Compound & Space group & Functional & Remark & ΔH_mix relative to BeCd3Te4 (P-43m) and BeMg3Te4 (P-43m) [meV per atom] \\
\hline
Cd2MgBeTe4 & P-42m & hybrid DFT (HSE06) & doubtful: it includes the strain energy of another functional's geometry & -0.342 \\